Formula & Space group & Case & Functional & Remark & ΔH_f [eV per atom] & experimental value \\
\hline
orthorhombic AlIn2N5Sc2 & Imm2 & - & LDA & doubtful: it includes the strain energy of another functional's geometry & -1.17 & - \\
monoclinic Mo2Se3Te5W2 & Cm & - & PET-OMAD-S+D3(BJ) (machine-learned potential) & - & -0.32 & - \\
InSb & - & - & PET-OMat-S+D3(BJ) (machine-learned potential) & - & -0.03 & formation enthalpy = -30.5 kJ/mol (cubic, 298 K) \\
monoclinic NbS4Sb & P2/m & 2D form, 1L & r²SCAN+D3(BJ)-ATM+SOC & doubtful: it includes the strain energy of another functional's geometry & -0.71 & - \\
Al5As4Sb & R3m & - & revPBE+D3(BJ) & doubtful: it includes the strain energy of another functional's geometry & -0.27 & - \\
hexagonal Li3P & P63/mmc & - & PBE & - & -0.72 & - \\
TaNbW3 & I4mm & - & PBEsol & doubtful: it includes the strain energy of another functional's geometry & -0.06 & - \\
KSnAs & P63mc & - & PET-MAD-S 1.6 (machine-learned potential) & - & -0.51 & - \\
monoclinic HfOS5Sr2Zr & Cm & - & LDA & - & -2.21 & - \\
tetragonal AlGeLa & I41md & - & SevenNet-0 (machine-learned potential) & - & -0.73 & - \\
monoclinic ordered ZrSi0.5Ge0.5 & P21/m & - & PW91 & doubtful: it includes the strain energy of another functional's geometry & -0.87 & - \\
YPtGa3 & I-4m2 & - & MACE-MPA-0 (machine-learned potential) & - & -0.71 & - \\